barium oxide chloride (space group P6_3mc) | r2SCAN+rVV10 | density ρ 4.01 g/cm3 | signed distance to the hull of all other phases (positive above) -40 meV atom⁻¹ | atomization energy per atom 4.84 eV atom⁻¹ [expt.: density = 3.98 g/cm³ (single crystal, directly measured density, direct density measurement)]
SrMg2In (space group Cmcm) | r2SCAN, from the optical spectrum | plasma frequency ω_p of the free electrons 3.52 eV